Computed values

compound; space group; functional; result
In2S5; Cc, no. 9; r²SCAN+rVV10; "mean phonon frequency (In) 112 cm-1; mean phonon frequency (S) 240 cm-1"
Ca3C3Se; P-6m2; r2SCAN; "mean phonon frequency (Ca) 181 cm-1; mean phonon frequency (C) 607 cm-1; mean phonon frequency (Se) 129 cm-1"
Ca4FeO5; C2/m, no. 12; r²SCAN+U; "mean phonon frequency (Ca) 247 cm-1; mean phonon frequency (Fe) 161 cm-1; mean phonon frequency (O) 353 cm-1"
Ba4Ti3O10; Fmm2, no. 42; r2SCAN; "mean phonon frequency (Ba) 115 cm-1; mean phonon frequency (Ti) 303 cm-1; mean phonon frequency (O) 378 cm-1"
PdP2 (palladium diphosphide); C2/c, no. 15; r2SCAN; "mean phonon frequency (Pd) 161 cm-1; mean phonon frequency (P) 342 cm-1"
LiHgPS4; I-4; r2SCAN; "mean phonon frequency (Li) 319 cm-1; mean phonon frequency (Hg) 53 cm-1; mean phonon frequency (P) 403 cm-1; mean phonon frequency (S) 241 cm-1"
6H-CaAlSi; P63/mmc; r2SCAN; "mean phonon frequency (Ca) 160 cm-1; mean phonon frequency (Al) 251 cm-1; mean phonon frequency (Si) 252 cm-1"
LiLa4NiO8; Cmmm, no. 65; r²SCAN+U; "mean phonon frequency (Li) 423 cm-1; mean phonon frequency (La) 135 cm-1; mean phonon frequency (Ni) 321 cm-1; mean phonon frequency (O) 358 cm-1"
Rb2USi4O12; P-1, no. 2; r2SCAN; "mean phonon frequency (Rb) 67 cm-1; mean phonon frequency (U) 152 cm-1; mean phonon frequency (Si) 600 cm-1; mean phonon frequency (O) 486 cm-1"
Sr5O(PO4)3; P6_3/m, no. 176; r2SCAN; "mean phonon frequency (Sr) 138 cm-1; mean phonon frequency (P) 640 cm-1; mean phonon frequency (O) 463 cm-1"
MgMnTiS4; Imma, no. 74; r2SCAN; "mean phonon frequency (Mg) 250 cm-1; mean phonon frequency (Mn) 149 cm-1; mean phonon frequency (Ti) 172 cm-1; mean phonon frequency (S) 230 cm-1"
YGa2; P6/mmm, no. 191; r2SCAN; "mean phonon frequency (Y) 126 cm-1; mean phonon frequency (Ga) 159 cm-1"
B-type gadolinium pyrosilicate; -; r2SCAN; "mean phonon frequency (Gd) 131 cm-1; mean phonon frequency (Si) 587 cm-1; mean phonon frequency (O) 486 cm-1"
Ba3Ge6O12N2; P-3; r2SCAN; "mean phonon frequency (Ba) 82 cm-1; mean phonon frequency (Ge) 294 cm-1; mean phonon frequency (O) 439 cm-1; mean phonon frequency (N) 638 cm-1"
Fe3Ge2O8; P2_1/c, no. 14; r²SCAN+U; "mean phonon frequency (Fe) 232 cm-1; mean phonon frequency (Ge) 296 cm-1; mean phonon frequency (O) 465 cm-1"
MgNiGe2O6; C2/c; r²SCAN+U; "mean phonon frequency (Mg) 310 cm-1; mean phonon frequency (Ni) 219 cm-1; mean phonon frequency (Ge) 303 cm-1; mean phonon frequency (O) 480 cm-1"
SnSiO3; R-3, no. 148; r²SCAN+rVV10; "mean phonon frequency (Sn) 143 cm-1; mean phonon frequency (Si) 519 cm-1; mean phonon frequency (O) 539 cm-1"
CuRh2O4; I41/amd; r2SCAN; "mean phonon frequency (Cu) 139 cm-1; mean phonon frequency (Rh) 247 cm-1; mean phonon frequency (O) 472 cm-1"
alpha-sodium manganese dioxide; -; r²SCAN+U; "mean phonon frequency (Na) 229 cm-1; mean phonon frequency (Mn) 273 cm-1; mean phonon frequency (O) 422 cm-1"
Ba4In2Se2S5; P4/mbm; r²SCAN+rVV10; "mean phonon frequency (Ba) 86 cm-1; mean phonon frequency (In) 131 cm-1; mean phonon frequency (Se) 124 cm-1; mean phonon frequency (S) 206 cm-1"
Ag2AlCr2S6; C2/m; r2SCAN; "mean phonon frequency (Ag) 81 cm-1; mean phonon frequency (Al) 287 cm-1; mean phonon frequency (Cr) 222 cm-1; mean phonon frequency (S) 270 cm-1"
Sr2Ca3Sb4; P21/c; r²SCAN+rVV10; "mean phonon frequency (Sr) 99 cm-1; mean phonon frequency (Ca) 159 cm-1; mean phonon frequency (Sb) 96 cm-1"
Ba2Ti4O9F2; C2/m, no. 12; r2SCAN; "mean phonon frequency (Ba) 106 cm-1; mean phonon frequency (Ti) 310 cm-1; mean phonon frequency (O) 421 cm-1; mean phonon frequency (F) 265 cm-1"
Sr(OH)2·H2O; Pmc2_1, no. 26; r²SCAN+rVV10; "mean phonon frequency (Sr) 138 cm-1; mean phonon frequency (O) 355 cm-1; mean phonon frequency (H) 1635 cm-1"